Calculated properties

Task: estimate the DFT (PBEsol) result for the Σ99 (771)[1-10] symmetric tilt grain boundary in rock-salt MgO (remark: from thin grains and few k-points, so it can be tenths of an eV off; a lower structure may exist; may depend on the cell's size).
Answer: energy of the highest occupied state relative to the bulk valence-band top 0.51 eV and lowest unoccupied level relative to the bulk conduction band minimum -0.40 eV